{"formula": "wurtzite gallium nitride", "sg": "#186", "case": "pair made of substitutional manganese on the gallium site and a vacancy on the nitrogen sublattice, charge +2, spin 3/2, about Cs symmetry, nucleus: Ga with 4 N at 1.93 to 1.95 Å, 3.24 Å from the atom with the most spin, mean of 2 alike", "xc": "hybrid DFT (HSE06)", "remark": "may be spin-contaminated; the isotropic part lacks core polarization", "⁶⁹Ga A-tensor eigenvalue of least magnitude [MHz]": 21.3, "⁶⁹Ga principal hyperfine coupling constant (second largest in magnitude) [MHz]": 22.1, "principal value of A(⁶⁹Ga) with the greatest magnitude [MHz]": 27.0}
{"formula": "β-gallium oxide", "sg": "#12", "case": "pair made of substitutional carbon on the oxygen site and substitutional magnesium on the gallium site, charge +2, spin 1/2, on the O site with 3 Ga at a mean 1.91 Å and the Ga site with 6 O at a mean 2.00 Å, about C1 symmetry, nucleus: Ga with 3 O at 1.81 to 1.86 Å and 1 C at 2.01 Å, 2.01 Å from the atom with the most spin", "xc": "hybrid DFT (HSE06)", "remark": "the isotropic part lacks core polarization", "⁶⁹Ga A-tensor eigenvalue of least magnitude [MHz]": 42.5, "⁶⁹Ga principal hyperfine coupling constant (second largest in magnitude) [MHz]": 52.4, "principal value of A(⁶⁹Ga) with the greatest magnitude [MHz]": 93.4}